Simulation summary

[r2SCAN+rVV10] P-doped silica glass (PSG, atomic P/Si = 1/8, Si32P4O74 supercell), reaction P-O + HBr → P-Br + H-O of one molecule with one P-O bond, at one 1.6 Å bond picked for a low transition state, with the attacked P bonded to 4 O, and the leaving O to 2 P at an angle of 133° to the bond, with the molecule beside it, before it reacts (remark: the glass is a bond-switching model): distance from the attacked P to the leaving O = 1.56 Å, distance from the attacked P to the molecule's Br = 3.42 Å, distance from the molecule's Br to the transferred H = 1.69 Å, distance from the leaving O to the transferred H = 2.77 Å